Relaxed structures from a DFT study of the reaction O-WF5* + HCOOH → O-WF4(O2CH)* + HF (co-reactant's ligand exchange; following O-H* + WF6 → O-WF5* + HF; the grafted W is bonded to one O of the surface) on α-cristobalite SiO2(101) with 4.9 single silanols per nm²

They can include metastable forms, forms that only their symmetry keeps from distorting, and reference structures, such as a clean host or a free molecule. Many lattices were held, and may come from another functional. Learned potentials proposed many of the starting structures, and made any amorphous part.

A slab (1 C, 4 F, 16 H, 66 O, 32 Si and 1 W atoms), relaxed in r2SCAN+rVV10 with the first 40 atoms held:
120
Lattice="12.8567 0 0 -2.0524 12.6918 0 0 0 25" pbc="T T F"
H 7.08 2.814 6
H 3.353 5.987 6
H -0.375 9.16 6
H 8.755 12.333 6
H 1.73 0.184 6.474
H 10.859 3.357 6.474
H 7.132 6.53 6.474
H 3.405 9.703 6.474
O 5.86 1.102 7.332
O 2.133 4.275 7.332
O 11.262 7.448 7.332
O 7.535 10.621 7.332
Si 6.589 2.542 7.355
Si 2.862 5.715 7.355
Si -0.866 8.888 7.355
Si 8.264 12.061 7.355
Si 2.254 0.294 7.843
O 9.266 0.518 7.774
Si 11.383 3.467 7.843
O 5.539 3.691 7.774
Si 7.656 6.64 7.843
O 1.812 6.864 7.774
Si 3.929 9.813 7.843
O 10.942 10.037 7.774
O 0 2.816 7.898
O 9.129 5.989 7.898
O 5.402 9.162 7.898
O 1.675 12.335 7.898
Si 5.232 0.017 8.345
O 2.383 1.84 8.29
Si 1.505 3.19 8.345
O 11.512 5.013 8.29
Si 10.634 6.363 8.345
O 7.785 8.186 8.29
Si 6.907 9.536 8.345
O 4.058 11.358 8.29
O 7.806 2.577 8.414
O 4.078 5.75 8.414
O 0.351 8.923 8.414
O 9.48 12.096 8.414
Si 9.105 1.723 8.841
O 10.411 2.672 8.869
Si 5.38 4.893 8.854
O 6.68 5.852 8.863
Si 1.647 8.064 8.853
O 2.953 9.018 8.868
Si 10.779 11.237 8.853
O -0.773 12.191 8.868
O 5.231 0.631 9.841
O 1.552 3.815 9.831
O 10.68 7.019 9.816
O 6.935 10.165 9.834
O 8.888 1.146 10.334
O 1.423 7.482 10.341
O 10.562 10.667 10.348
O 5.222 4.31 10.351
O 9.278 5.307 11.205
Si 4.603 0.398 11.31
O 0.195 2.114 11.288
Si 0.939 3.552 11.297
Si 10.039 6.735 11.263
O 5.519 8.497 11.285
Si 6.31 9.901 11.295
O 1.78 11.669 11.335
O -0.118 4.73 11.627
O 9 7.918 11.622
O 3.601 1.602 11.684
O 5.295 11.113 11.653
Si 9.471 1.349 11.826
Si 5.739 4.523 11.875
Si 1.961 7.639 11.861
Si 11.096 10.827 11.869
O 10.92 0.664 11.971
O 3.436 7.003 11.985
O -0.293 10.176 12.012
O 7.216 3.9 12.09
O 9.611 2.901 12.234
Si 8.76 4.274 12.349
O 5.855 6.088 12.252
O 2.085 9.196 12.284
O -1.63 12.378 12.307
O 5.823 0.429 12.385
Si 12.442 1.069 12.36
O 2.103 3.601 12.414
O 11.207 6.75 12.38
Si 4.948 7.42 12.366
O 7.484 9.93 12.41
Si 1.231 10.563 12.388
Si 5.109 12.309 12.707
O 8.445 0.58 12.826
Si 3.435 2.762 12.819
O 4.708 3.752 12.839
Si -0.344 5.869 12.757
O 0.942 6.847 12.839
Si 8.795 9.041 12.77
O 10.063 10.045 12.842
O 12.548 1.779 13.815
O 8.982 4.958 13.81
O 4.95 8.05 13.852
O 1.379 11.218 13.865
H 9.885 4.915 14.16
O -0.72 5.172 14.179
O 8.487 8.358 14.207
O 4.953 11.655 14.212
O 3.32 2.147 14.305
H 8.756 7.442 14.342
H 5.776 8.217 14.32
H -0.281 4.338 14.389
H 2.688 1.439 14.456
H 11.98 1.391 14.507
H 1.709 10.673 14.587
H 7.99 11.581 14.668
C 7.825 12.427 15.356
O 10.617 0.673 15.475
F 5.985 9.788 15.831
F 3.479 10.362 15.978
W 5.034 11.377 16.026
O 6.704 12.305 16.077
F 6.11 0.212 16.359
F 5.161 11.167 17.86

A slab (1 C, 4 F, 16 H, 66 O, 32 Si and 1 W atoms), relaxed in r2SCAN+rVV10 with the first 40 atoms held:
120
Lattice="12.8567 0 0 -2.0524 12.6918 0 0 0 25" pbc="T T F"
H 7.08 2.814 6
H 3.353 5.987 6
H -0.375 9.16 6
H 8.755 12.333 6
H 1.73 0.184 6.474
H 10.859 3.357 6.474
H 7.132 6.53 6.474
H 3.405 9.703 6.474
O 5.86 1.102 7.332
O 2.133 4.275 7.332
O 11.262 7.448 7.332
O 7.535 10.621 7.332
Si 6.589 2.542 7.355
Si 2.862 5.715 7.355
Si -0.866 8.888 7.355
Si 8.264 12.061 7.355
Si 2.254 0.294 7.843
O 9.266 0.518 7.774
Si 11.383 3.467 7.843
O 5.539 3.691 7.774
Si 7.656 6.64 7.843
O 1.812 6.864 7.774
Si 3.929 9.813 7.843
O 10.942 10.037 7.774
O 0 2.816 7.898
O 9.129 5.989 7.898
O 5.402 9.162 7.898
O 1.675 12.335 7.898
Si 5.232 0.017 8.345
O 2.383 1.84 8.29
Si 1.505 3.19 8.345
O 11.512 5.013 8.29
Si 10.634 6.363 8.345
O 7.785 8.186 8.29
Si 6.907 9.536 8.345
O 4.058 11.358 8.29
O 7.806 2.577 8.414
O 4.078 5.75 8.414
O 0.351 8.923 8.414
O 9.48 12.096 8.414
Si 9.11 1.723 8.847
O 10.411 2.677 8.866
Si 5.378 4.893 8.857
O 6.681 5.848 8.866
Si 1.644 8.063 8.85
O 2.953 9.016 8.869
Si 10.779 11.238 8.85
O -0.772 12.191 8.867
O 5.257 0.625 9.843
O 1.554 3.835 9.821
O 10.665 7.017 9.818
O 6.925 10.153 9.841
O 1.388 7.48 10.333
O 10.557 10.663 10.341
O 8.945 1.154 10.352
O 5.194 4.326 10.361
O 0.174 2.098 11.209
O 9.241 5.315 11.203
Si 4.616 0.355 11.297
Si 0.908 3.541 11.263
Si 10.021 6.735 11.265
O 5.498 8.47 11.26
Si 6.307 9.869 11.305
O 1.799 11.623 11.289
O -0.153 4.704 11.616
O 8.991 7.916 11.646
O 3.598 1.551 11.66
O 5.294 11.084 11.678
Si 1.935 7.614 11.849
Si 9.476 1.375 11.866
Si 5.69 4.506 11.896
O 3.409 6.968 11.93
Si 11.098 10.828 11.858
O -0.295 10.166 11.993
O 10.938 0.746 12.102
O 7.174 3.902 12.099
O 9.573 2.932 12.27
O 5.782 6.058 12.335
O 2.069 9.165 12.294
O -1.603 12.384 12.269
O 5.806 0.386 12.406
Si 12.494 1.082 12.361
O 2.071 3.575 12.387
Si 8.713 4.299 12.356
O 11.195 6.733 12.374
Si 4.905 7.419 12.352
O 7.478 9.893 12.416
Si 1.232 10.544 12.364
Si 5.117 12.289 12.721
O 8.425 0.589 12.817
Si 3.379 2.708 12.777
O 4.671 3.677 12.842
Si -0.367 5.843 12.751
O 0.928 6.809 12.83
Si 8.809 9.049 12.794
O 10.064 10.067 12.835
O -0.145 1.786 13.815
O 8.901 5.015 13.808
O 4.952 8.184 13.764
O 1.388 11.234 13.826
H 0.754 1.735 14.172
O 3.005 2.045 14.215
H 9.801 5.004 14.168
O -0.739 5.137 14.17
O 4.953 11.656 14.238
H -0.395 4.249 14.324
H 8.539 7.41 14.282
O 8.638 8.371 14.258
H 3.524 1.298 14.532
H 1.738 10.689 14.541
H 5.189 7.774 14.611
F 3.324 10.003 15.587
O 5.999 9.95 16.02
W 4.648 11.26 15.997
F 3.253 12.486 16.076
O 6.146 7.726 16.187
C 6.603 8.811 16.407
F 5.787 12.598 16.57
H 7.548 9.006 16.926
F 4.328 10.878 17.791

A slab (1 C, 4 F, 16 H, 66 O, 32 Si and 1 W atoms), relaxed in r2SCAN+rVV10 with the first 40 atoms held:
120
Lattice="12.8567 0 0 -2.0524 12.6918 0 0 0 25" pbc="T T F"
H 7.08 2.814 6
H 3.353 5.987 6
H -0.375 9.16 6
H 8.755 12.333 6
H 1.73 0.184 6.474
H 10.859 3.357 6.474
H 7.132 6.53 6.474
H 3.405 9.703 6.474
O 5.86 1.102 7.332
O 2.133 4.275 7.332
O 11.262 7.448 7.332
O 7.535 10.621 7.332
Si 6.589 2.542 7.355
Si 2.862 5.715 7.355
Si -0.866 8.888 7.355
Si 8.264 12.061 7.355
Si 2.254 0.294 7.843
O 9.266 0.518 7.774
Si 11.383 3.467 7.843
O 5.539 3.691 7.774
Si 7.656 6.64 7.843
O 1.812 6.864 7.774
Si 3.929 9.813 7.843
O 10.942 10.037 7.774
O 0 2.816 7.898
O 9.129 5.989 7.898
O 5.402 9.162 7.898
O 1.675 12.335 7.898
Si 5.232 0.017 8.345
O 2.383 1.84 8.29
Si 1.505 3.19 8.345
O 11.512 5.013 8.29
Si 10.634 6.363 8.345
O 7.785 8.186 8.29
Si 6.907 9.536 8.345
O 4.058 11.358 8.29
O 7.806 2.577 8.414
O 4.078 5.75 8.414
O 0.351 8.923 8.414
O 9.48 12.096 8.414
Si 9.107 1.723 8.845
Si 5.374 4.892 8.848
O 10.41 2.676 8.869
O 6.681 5.843 8.867
Si 1.652 8.065 8.852
O 2.954 9.024 8.866
Si 10.778 11.237 8.853
O -0.773 12.19 8.867
O 5.255 0.652 9.828
O 1.531 3.825 9.829
O 10.683 6.983 9.832
O 6.925 10.178 9.83
O 8.924 1.149 10.348
O 5.145 4.297 10.33
O 1.476 7.484 10.347
O 10.561 10.659 10.345
Si 4.609 0.403 11.283
O 0.168 2.134 11.288
Si 0.918 3.571 11.298
O 9.273 5.324 11.297
Si 10.068 6.734 11.3
O 5.578 8.46 11.275
Si 6.33 9.886 11.299
O 1.784 11.678 11.273
O 9.043 7.937 11.631
O 3.608 1.602 11.658
O -0.119 4.756 11.66
O 5.284 11.066 11.693
Si 5.712 4.468 11.835
Si 9.473 1.352 11.854
O 7.181 3.802 11.935
Si 2.008 7.675 11.867
Si -1.743 10.826 11.859
O -0.274 10.17 11.988
O 10.931 0.707 12.058
O 3.48 7.043 12.051
O 5.869 6.025 12.23
O 9.57 2.898 12.298
Si 8.677 4.253 12.349
O 2.125 9.238 12.263
Si 1.246 10.589 12.347
O -1.6 12.385 12.261
O 5.819 0.42 12.368
Si 12.473 1.069 12.38
O 2.098 3.604 12.4
O 11.234 6.748 12.414
Si 5.02 7.394 12.374
O 7.515 9.942 12.394
Si 5.098 12.29 12.709
O 8.435 0.559 12.826
Si 3.406 2.745 12.798
O 4.711 3.701 12.843
Si -0.288 5.905 12.801
O 0.973 6.911 12.838
Si 8.82 9.061 12.775
O 10.098 10.051 12.853
O 8.761 4.938 13.82
O 1.408 11.299 13.796
O 12.57 1.701 13.876
O 5.156 8.017 13.863
H 0.601 1.812 14.245
O 3.063 2.095 14.239
H 6.045 8.118 14.227
O 8.473 8.355 14.197
O 4.879 11.708 14.243
O -0.404 5.264 14.28
H 11.934 4.459 14.365
H 8.836 7.475 14.353
H 8.415 4.366 14.527
H 1.536 10.758 14.58
H 3.709 1.517 14.662
O 7.758 2.729 15.296
H 9.544 1.756 15.5
F 5.304 0.579 15.595
C 8.447 1.786 15.576
O 7.956 0.632 16.043
W 4.548 11.99 16.025
F 3.149 10.772 16.074
F 5.697 10.655 16.561
F 4.247 12.413 17.806

A slab (1 C, 4 F, 16 H, 66 O, 32 Si and 1 W atoms), relaxed in r2SCAN+rVV10 with the first 40 atoms held:
120
Lattice="12.8567 0 0 -2.0524 12.6918 0 0 0 25" pbc="T T F"
H 7.08 2.814 6
H 3.353 5.987 6
H -0.375 9.16 6
H 8.755 12.333 6
H 1.73 0.184 6.474
H 10.859 3.357 6.474
H 7.132 6.53 6.474
H 3.405 9.703 6.474
O 5.86 1.102 7.332
O 2.133 4.275 7.332
O 11.262 7.448 7.332
O 7.535 10.621 7.332
Si 6.589 2.542 7.355
Si 2.862 5.715 7.355
Si -0.866 8.888 7.355
Si 8.264 12.061 7.355
Si 2.254 0.294 7.843
O 9.266 0.518 7.774
Si 11.383 3.467 7.843
O 5.539 3.691 7.774
Si 7.656 6.64 7.843
O 1.812 6.864 7.774
Si 3.929 9.813 7.843
O 10.942 10.037 7.774
O 0 2.816 7.898
O 9.129 5.989 7.898
O 5.402 9.162 7.898
O 1.675 12.335 7.898
Si 5.232 0.017 8.345
O 2.383 1.84 8.29
Si 1.505 3.19 8.345
O 11.512 5.013 8.29
Si 10.634 6.363 8.345
O 7.785 8.186 8.29
Si 6.907 9.536 8.345
O 4.058 11.358 8.29
O 7.806 2.577 8.414
O 4.078 5.75 8.414
O 0.351 8.923 8.414
O 9.48 12.096 8.414
Si 9.108 1.725 8.846
O 10.411 2.676 8.868
Si 5.373 4.891 8.851
O 6.68 5.843 8.867
Si 1.651 8.066 8.852
O 2.954 9.022 8.866
Si 10.778 11.237 8.854
O -0.772 12.189 8.867
O 5.267 0.633 9.839
O 1.532 3.834 9.823
O 10.681 6.987 9.831
O 6.934 10.163 9.834
O 5.139 4.299 10.334
O 1.453 7.5 10.349
O 8.925 1.168 10.354
O 10.558 10.669 10.35
O 0.159 2.121 11.248
Si 4.607 0.376 11.284
Si 0.898 3.564 11.278
O 9.23 5.334 11.261
Si 10.045 6.734 11.29
O 5.545 8.463 11.277
Si 6.316 9.88 11.294
O 1.767 11.657 11.268
O 3.6 1.577 11.641
O -0.149 4.737 11.639
O 9.032 7.948 11.619
O 5.285 11.087 11.644
Si 5.681 4.471 11.85
Si 9.449 1.387 11.867
Si 1.968 7.67 11.876
Si 11.081 10.837 11.875
O 7.152 3.815 11.968
O 3.443 7.043 12.044
O -0.306 10.186 12.025
O 10.908 0.747 12.089
O 5.824 6.028 12.248
O 9.541 2.932 12.316
O 2.08 9.229 12.305
O -1.635 12.395 12.285
O 5.785 0.373 12.407
Si 12.458 1.093 12.376
O 2.078 3.597 12.383
Si 8.651 4.291 12.352
O 11.202 6.723 12.415
Si 4.979 7.401 12.377
O 7.481 9.928 12.409
Si 1.22 10.591 12.359
Si 5.098 12.274 12.703
O 8.395 0.594 12.819
Si 3.376 2.722 12.771
O 4.671 3.686 12.84
Si -0.323 5.873 12.793
O 0.932 6.89 12.831
Si 8.795 9.052 12.781
O 10.06 10.061 12.858
O -0.252 1.781 13.845
O 8.754 5.03 13.792
O 1.399 11.337 13.8
O 5.084 8.031 13.863
H 0.646 1.849 14.2
O 3.011 2.027 14.196
O 8.468 8.324 14.193
O 4.978 11.616 14.213
H 12.094 4.294 14.302
O -0.446 5.202 14.256
H 8.782 7.417 14.305
H 5.955 8.138 14.264
H 3.418 1.177 14.395
H 8.464 4.481 14.544
H 1.511 10.796 14.587
O 7.738 3.045 15.442
H 9.187 1.605 15.493
C 8.136 1.923 15.598
F 7.162 11.853 15.724
O 7.328 0.912 15.929
W 5.333 11.688 16.015
F 5.612 9.874 16.152
F 3.529 11.53 16.411
F 5.637 11.879 17.837
